Simulation summary

formula & space group & method & remark & net spin moment [μB/atom] \\
\hline
rhombohedral Tm-Nb-Fe compound TmNb$_2$Fe$_9$ & R$\bar{3}$m, No. 166 & r2SCAN & 4f moments left out & 1.52 \\